DFT results

At the r2SCAN ΔSCF on r2SCAN+rVV10 geometries level, a surface Co atom (bonded to 9 Co, and to O and C of the adsorbate; 0.1 Å above the adsorbate-free surface's top heavy atom; one of 2 alike) beside the adsorbed product of the step Ru(dmbd)(CO)3 → Ru(dmbd)(CO)2* + CO* (dmbd = 2,3-dimethylbutadiene) on bare (0001)-oriented cobalt surface (coverage 1.19 per nm²) (remark: its lab check passed, but had no case like this; the product may have lower forms; about the mean of a spin-split line) shows an E_B(Co 2p3/2) − E_B(substrate Co 2p3/2) of -0.05 eV, an initial-state component of the Co 2p3/2 binding energy shift with respect to the substrate line of -0.10 eV and a relaxation contribution to the Co 2p3/2 chemical shift with respect to the substrate peak of 0.05 eV.